Task: estimate the r²SCAN on HSE06 geometries result for a pair made of Ge on the Al site and Hf on the Al site in AlN (charge +1, spin 1/2, about C1 symmetry, nucleus: Al with 4 N at 1.87 to 1.90 Å, 3.15 Å from the atom with the most spin) (remark: this charge is never the stable one; the isotropic part lacks core polarization).
Answer: isotropic component of the aluminum-27 hyperfine interaction 19.5 MHz and ²⁷Al anisotropic hyperfine constant b (A∥ = a + 2b) 1.54 MHz

Q: What does DD-PBE0 on HSE06 geometries give for a pair made of Mg on the Al site and Mg on the Al site in sapphire (Al2O3) (charge 0, spin 1, about Ci symmetry, nucleus: Al with 6 O at 1.83 to 1.98 Å, 1.96 Å from the atom with the most spin, mean of 2 alike) (remark: the isotropic part lacks core polarization)?
A: The isotropic component of the aluminum-27 hyperfine interaction is -6.71 MHz and the ²⁷Al anisotropic hyperfine constant b (A∥ = a + 2b) is 0.57 MHz.